Computed values

DFT (PBE) run on Re2MoO9 in Cmmm, neutral Mo-on-Re antisite, 24-atom cell finished: mean radial displacement of the defect's first coordination shell (positive outward) = 0.022 angstrom, largest displacement of a host atom = 0.024 angstrom
DFT (PBE) run on B1 MgSe(110) slab, film thickness 5.8 Å finished: specific surface energy = 0.84 J m⁻²
HSE06@PBE run on tetragonal γ-AlLiO2(001) slab, film thickness 4.7 Å finished: calculated lowest direct bandgap = 5.082 eV
PBE+D3(BJ) run on monoclinic Bi3SbTe6 in Cm, monoclinic, neutral Bi vacancy (V_Bi) (site 3 of 3), cell size N_atoms = 30 (remark: doubtful) finished: net magnetic moment of the simulation cell (spin only) = 0.019 Bohr magnetons, max. atomic spin moment m_s = 0.002 Bohr magnetons
DFT (PBEsol) run on Ta2O5 in Pmmn, (010) surface, 19.7 Å film finished: EA = 4.70 eV [expt.: Ta2O5 (phase not stated): electron affinity = 3.3 eV]
DFT (PBE) run on rhombohedral ordered In0.6Ga0.4P0.2As0.8(11-20) slab in R3m, rhombohedral, film thickness 6.3 Å finished: ionization energy = 5.01 eV
DFT (PBEsol) run on hexagonal AsBeNa(11-20) slab in P63/mmc, hexagonal, film thickness 7.6 Å finished: ionization energy = 4.65 eV
DFT (PBE) run on monoclinic CrO2Pd in C2/m, monoclinic, neutral B interstitial (B_i), 32-atom cell, μ_i = μ_i(pure element) (remark: doubtful: it includes the strain energy of another functional's geometry) finished: E_f = 2.27 eV
PW91 run on AsSbSiZn, (11-20)-cut slab, film thickness ~8 Å, plane indexed on the ordered lattice, P replacing the outermost As atoms finished: EA = 4.60 eV
DFT (PBE) run on TiCoNiAl in P4mm, (110) surface, 8.4 Å film finished: workfunction = 4.33 eV
PET-OMAD-S (machine-learned potential) run on B2 AuZn, neutral Au vacancy (V_Au), zinc-rich, 32 atoms/cell finished: E_f = 0.11 eV
DFT (PBEsol) run on WAlN2 in P3m1 finished: θ_D from elastic constants = 509.1 K
r2SCAN meta-GGA run on tetragonal AlCoCu(100) slab in I4mm, tetragonal, film thickness 5.7 Å (remark: doubtful: it includes the strain energy of another functional's geometry) finished: specific surface energy = 2.31 J m⁻²
DFT (PBE) run on GaTaO4 in Pmc21, (010) surface, 15.0 Å film finished: EA = 4.67 eV
DFT-LDA run on BN in P-6m2, sheet, 5 layers finished: EA = 1.85 eV [expt.: BN (cubic, F-43m): electron affinity = -0.3 eV]
DFT (PBE) run on orthorhombic Fe2PdPt(110) slab in Pmmm, orthorhombic, film thickness 4.3 Å finished: electronic density of states near the Fermi level (within about 0.2 eV) = 0.915 states/eV per atom, max. atomic spin moment m_s = 3.002 Bohr magnetons